Simulation summary

Compound; System; Theory; Remark; Defect charge stable across the Ge bandgap [e]
a Ge dangling bond (backed by three Ge) with added Cl near the interface of Al2O3 on Ge(001); 0.5 Å into the Ge from interface 2, the lower (001) face of Ge against Al2O3; r2SCAN; "one site in one model; shallow levels aren't counted; a lower structure may be missing"; 0.00